Calculated properties

Calculations on rock salt AlN with Er on 25% of the cation sites (stress-free, one quasi-random Al36Er12N48 cell) with r2SCAN+rVV10 yield a cell volume normalised by the number of cation sites of 20.03 Å³.
With r2SCAN+rVV10, we obtain for SiMe3(OMe) adsorbed on hydroxylated α-Al2O3(0001), with 15.3 bridging OH per nm² (molecular adsorbate, areal density 0.73 nm⁻²) a distortion energy of the surface on adsorption of 0.04 eV, an adsorbate strain energy (distortion/interaction analysis) of 0.03 eV, an interaction energy between the deformed adsorbate and the deformed surface of -0.81 eV and an adsorption energy contribution from nonlocal vdW correlation of -0.36 eV.
With LAK on r2SCAN geometries, we obtain for an O vacancy (charge +1; the missing O was bonded to 1 In, 1 Ga and 1 Zn; nearest metals Zn at 1.9 Å, In at 2.1 Å, Ga at 2.1 Å, Ga at 3.1 Å and Zn at 3.7 Å) in amorphous InGaZnO4 of low density (4.75 g/cm³) (remark: not checked against measurements; a learned potential made the glass; this form is never the stable one in HSE06) an overall ESR hyperfine broadening from In, Ga and H nuclei (standard deviation σ) of 487.0 mT, a square root of the second central moment of the full EPR spectrum due to In, Ga and H hyperfine interactions without the nucleus contributing most of 5.7 mT and a spin-density participation ratio normalised to a cell of about 170 atoms of 0.033.
Calculations on F-atom loss on electron ionization of gaseous MoF₅(NCO) (products: MoF₄(NCO)⁺ + F + 2 e⁻) with B2GP-PLYP-D3(BJ)//ωB97X-D3(BJ) (remark: not checked against measurements) yield a thermochemical threshold at 0 K of 12.86 eV.